DFT results

We ran DFT-HSE06 on the N vacancy adjacent to a Hf-on-Si substitution in β-silicon nitride (charge -2, spin 1/2, on the N site with 3 Si at a mean 1.74 Å, about Cs symmetry, nucleus: N with 3 Si at 1.71 to 1.82 Å, 3.84 Å from the atom with the most spin, mean of 2 alike) and found that its nitrogen-14 hyperfine interaction tensor eigenvalue closest to zero is 8.89 MHz, its intermediate-magnitude principal value of the ¹⁴N hyperfine tensor is 8.96 MHz, its ¹⁴N HFC tensor principal value of greatest magnitude is 11.3 MHz and its core polarisation term of the ¹⁴N isotropic HFCC is -0.50 MHz.
We ran r²SCAN+rVV10 on an adsorbed bismuth cluster of 3 atoms on single-layer WS2 (minimum-energy surface-parallel geometry) and found that its shortest Bi-Bi distance in the cluster is 2.86 angstrom, its d_min(S_surf) is 3.43 angstrom, its Q_Bader of the cluster is 0.21 e, its μ_spin(cluster), Hirshfeld is 0.8 μ_B and its binding energy of the cluster to the surface, relative to the free cluster in the same frozen geometry (positive if bound) is 0.68 eV.
When a Ge-on-P substitution in zinc blende gallium phosphide (total spin moment of 1 μB in the 0 charge state and 0 μB in the -1 charge state) is calculated with DD-r²SCAN + one-dimensional multiphonon theory with HSE06 coupling (remark: from an extrapolated curve; near or past the s-wave limit, so it only shows fast capture; such values missed their lab check badly, and real capture can be far faster), the direct multiphonon hole capture cross-section at 300 K, charge state -1 is 1.1e-13 cm².
When MgZnO2, Pmc2₁ phase, with 12.5% of Zn replaced by Hf (2.6 × 10^21 cm^-3) (neutral dopants arranged periodically in an ordered alloy, fixed undoped r2SCAN cell, without spin-orbit interaction) is calculated with HSE06 on r²SCAN geometries (remark: not checked against measurements; the host is distorted throughout the cell), the center of the conduction-band Hf d level relative to the valence band edge is 7.75 eV, the energy above the valence band edge of the bottom of the conduction-band Hf d level is 7.05 eV, the upper edge of the hafnium d resonance in the conduction band with respect to the valence-band maximum is 8.77 eV, the filling fraction of the Hf d band within the conduction band is 0.0 % and the percentage hafnium character of the resonant Hf d level in the conduction band is 52 %.